[SevenNet-l3i5 (machine-learned potential)] HfMoSi₂C₄ in P3m1, +2% biaxial strain in the (0001) plane: wavenumber of the lowest-lying optical phonon at the Brillouin zone centre (negative if imaginary) = 59.59 1/cm
[HISS+SOC] Cd₂TiO₄ in C2/m: computed smallest valence-to-conduction band gap at the same k-point = 4.362 eV
[r2SCAN meta-GGA] CsBaBr₃ in R-3c (remark: doubtful): hole eff. mass (directional harmonic avg.) = 1.462 m_e
[DFT-LDA] TaWSe2Te2 in P-6m2: density of electronic states g(E) within roughly 0.2 eV on either side of the Fermi level = 0.748 states/eV per atom
[PET-OMat-S+D3(BJ) (machine-learned potential)] Na₂ThBr₅Cl in Cm: bulk modulus K = 12 GPa
[HSE06 hybrid DFT] AlB4N5 in I-4m2: computed band gap = 4.72 eV
[r2SCAN meta-GGA] Mo₂Cr₃Fe in R-3m: lattice constant a = 4.693 Å, lattice constant c = 11.88 Å, density = 8.876 g cm⁻³, average nearest-neighbor distance = 2.492 Å, minimum first-shell distance around Mo = 2.757 Å, maximum distance from Mo to its first-shell neighbors = 2.942 Å
[HLE16] GaAsSiTe in P3m1: electron effective mass m* = 0.16 m_e